First-principles data

Compound	Space group	experiment	Functional	Largest eigenvalue of the hole effective mass tensor [m_e]	Hole DOS mass mdh [m_e]	VB effective density of states at room temperature [cm⁻³]
hexagonal GeSb2Te4	R-3m	-	HSE06 + spin-orbit coupling	0.62	0.10	8.3e+17
Ti5S8	C2/m	-	DFT-HSE06	0.97	0.57	1.1e+19
Cu3AsSeS3	Cm	-	HSE06 + spin-orbit coupling	1.5	0.85	2e+19
Sr2RhZrO6	C2/m	-	DFT-HSE06	2.9	2.6	1e+20
CuIn2AsSe2	I-4m2	-	HSE06 + spin-orbit coupling	0.69	0.83	1.9e+19
PtSnTe	Pca2_1	-	HSE06 + spin-orbit coupling	0.42	0.66	1.4e+19
Ba3MgIr2O9	P63/mmc	-	DFT-HSE06	12	5.9	3.6e+20
Fe2VSe4	C2/m	-	DFT-HSE06	12	0.74	1.6e+19
Bi2IrO6	Pc	-	DFT-HSE06	3.4	2.3	8.5e+19
Sr3MgIrO6	R-3c	-	DFT-HSE06	3.6	1.9	6.4e+19
CuHg2GaSe4	I-42m	-	HSE06 + spin-orbit coupling	0.76	0.43	7e+18
Cd2Sn2Sb3P	C2	-	HSE06 + spin-orbit coupling	0.61	0.26	3.3e+18
BiCuOTe	P4/nmm	-	HSE06 + spin-orbit coupling	0.94	0.53	9.6e+18
BiMn7O12	Cm	-	DFT-HSE06	4.7	2.5	9.7e+19
CaCuSb	P6_3/mmc	-	HSE06 + spin-orbit coupling	0.47	0.15	1.4e+18
FeTaTe3	P2_1/m	-	DFT-HSE06	1.7	1.4	4.3e+19
SrRu2O8	R-3	-	DFT-HSE06	16	11	9.1e+20
Bi4Te3Se3	Cm	-	HSE06 + spin-orbit coupling	0.84	0.63	1.3e+19
Mg3IrO6	R-3	-	DFT-HSE06	5.8	9.3	7.1e+20
Sr3NiRhO6	R-3c	-	DFT-HSE06	3.2	1.4	4.2e+19
InSe	I4/mmm	InSe (γ, R3m): hole mass 0.73 m_e (in the basal plane, photoluminescence)	HSE06 + spin-orbit coupling	0.51	0.58	1.1e+19
CuSi2P3	Imm2	-	HSE06 + spin-orbit coupling	2.8	0.91	2.2e+19
Sr2YIrO6	P2_1/c	-	DFT-HSE06	9.0	6.9	4.5e+20